Calculations on Ag2InBS4 [No. 82] (under biaxial strain of +3% in the (001) plane, other dimensions fixed) with r²SCAN+D3(BJ) yield a theoretical band gap of 1.38 eV.